Computed values

Within HSE06, CsSnICl$_{2}$ (space group P4/mbm) is found to have a calculated band gap of 1.09 eV.
Within HSE06, ScZr$_{2}$Cl$_{3}$ (space group C2/m) is found to have a calculated band gap of 0.00 eV.
NaCd4As3 (space group R-3m) was studied in HSE06, where its calculated band gap equals 0.05 eV.
BaFeO2F (space group P4/mmm) was studied in PBE, where its calculated band gap equals 0.00 eV.
orthorhombic Cu$_{2}$GeSe$_{3}$ was studied in HSE06, where its calculated band gap equals 0.09 eV. Measurements on it find a band gap of 0.78 eV (direct).
Within HSE06, perovskite NaMgH$_{3}$ is found to have a calculated band gap of 4.54 eV.
Sr$_{2}$CaSnSe$_{4}$ (space group Cm) was studied in HSE06, where its calculated band gap equals 1.08 eV.
PdPtI$_{4}$ (space group P$\bar{1}$) was studied in HSE06, where its calculated band gap equals 1.23 eV.
GdTa2W2C5 (space group R-3m) was studied in r2SCAN, where its calculated band gap equals 0.00 eV.
NaBa$_{2}$NpO$_{6}$ (space group Fm$\bar{3}$m) was studied in r2SCAN, where its calculated band gap equals 1.35 eV.
Rb$_{2}$ZnI$_{4}$ (space group P2$_{1}$/m) was studied in HSE06, where its calculated band gap equals 4.16 eV.
Within PBE, Ir$_{2}$ZrGa (space group I4/mmm) is found to have a calculated band gap of 0.00 eV.
Within HSE06, Cu$_{6}$TaVS$_{8}$ (space group F$\bar{4}$3m) is found to have a calculated band gap of 2.22 eV.
TlBa2SbO6 (space group P-3m1) was studied in HSE06, where its calculated band gap equals 2.19 eV.
Rb$_{2}$SnAs$_{2}$ (space group Ibam) was studied in HSEsol, where its calculated band gap equals 1.50 eV.
w-BN was studied in DD-r2SCANH, where its calculated band gap equals 7.44 eV. In the lab, BN (hexagonal, P63/mmc) shows a band gap of 5.97 eV (single crystal).
La$_{2}$Hf$_{4}$O$_{11}$ (space group R$\bar{3}$c) was studied in r2SCANh, where its calculated band gap equals 4.45 eV.
BaSrIrH$_{5}$ (space group P4/nmm) was studied in HSE06, where its calculated band gap equals 0.83 eV.
MnSe$_{2}$ (space group Pnnm) was studied in HSE06, where its calculated band gap equals 0.45 eV.
Fr$_{3}$SnBr$_{5}$ (space group P6$_{3}$/mcm) was studied in HSE06, where its calculated band gap equals 3.33 eV.
Within r2SCAN+rVV10, Mn$_{3}$Cu$_{4}$As$_{3}$ (space group Cmcm) is found to have a calculated band gap of 0.00 eV.
Within HSE06, BaGeO$_{3}$ (space group P2$_{1}$2$_{1}$2$_{1}$) is found to have a calculated band gap of 5.49 eV.
monoclinic Rb2KYBr6 (space group P21/c) was studied in an optimally tuned hybrid with spin-orbit coupling, where its calculated band gap equals 7.85 eV.
Rb2LiAlF6 (space group Fm-3m) was studied in an optimally tuned hybrid with spin-orbit coupling, where its calculated band gap equals 13.46 eV.